Computed values

With DFT (PBEsol), we obtain for In6NP5 (space group P3m1) a lowest optical phonon frequency at Γ (imaginary shown as negative) of 32.52 cm⁻¹.
Calculations on LuInB2O6 (space group R-3) with DFT (PBEsol) yield a B0 of 160 GPa.
With B1WC, we obtain for Na₂PdO₃ (space group C2/m) a computed direct band gap of 2.807 eV.
Calculations on AlZrZnSn (space group Pmmm) with DFT (PBEsol) yield a lowest optical phonon frequency at Γ (imaginary shown as negative) of 118.2 cm⁻¹, an electron-phonon mass enhancement parameter λ of 0.632 and an electronic mean free path ℓ at room temperature of 6.049 nm.
With DFT (PBEsol), we obtain for Ba₂AlTaO₆ (space group Fm-3m) a computed direct band gap of 3.603 eV.
Calculations on La2Ni3Ge (space group P-6m2) (+1% biaxial strain in the (0001) plane, other dimensions held) with MACE-MPA-0 (machine-learned potential) (remark: without LO-TO splitting) yield a highest optical phonon frequency at Γ of 200 cm⁻¹.
Calculations on Al₅Si (space group P-62m) with revTPSS yield a density of electronic states g(E) within roughly 0.2 eV on either side of the Fermi level of 0.449 states/eV per atom.
With PET-OMAD-S (machine-learned potential), we obtain for stannite-type Cu₂ZnSnSe₄ (ε_[110] = -0.8%, uniaxial) a strain-induced change in total energy of 0.291 meV atom⁻¹ and a uniaxial stress (+ tensile, − compressive) of -0.534 GPa.